Computed values

formula & space group & theory & formation enthalpy [eV/atom] \\
\hline
LuSbO4 & P2/c & hybrid DFT (HSE06) & -2.42 \\